DFT results

| Formula | Symmetry | Case | Functional | Electron affinity χ [eV] | experimental value |
|---|---|---|---|---|---|
| BN | Fmm2 | sheet, 3 layers | LDA | 2.35 | BN (cubic, F-43m): electron affinity -0.3 eV |
| (11-20)-oriented ordered ZnSe0.5Te0.5 surface | P3m1 | slab thickness = 8.2 Å | LAK | 3.00 | - |